Calculated properties

| Formula | Space group | System | Theory | Remark | Isotropic ¹⁷O hyperfine constant A_iso [MHz] | Anisotropic ¹⁷O hyperfine coupling constant b (A∥ = a + 2b) [MHz] |
|---|---|---|---|---|---|---|
| quartz (SiO₂) | P3₂21 | interstitial gold atom, charge 0, spin 1/2, about C1 symmetry, nucleus: O with 2 Si at 1.62 to 1.63 Å, 2.65 Å from the atom with the most spin | r2SCAN on HSE06 geometries | this charge is never the stable one; in a test radical the isotropic part was over 25% off the all-electron value | -18.2 | -2.39 |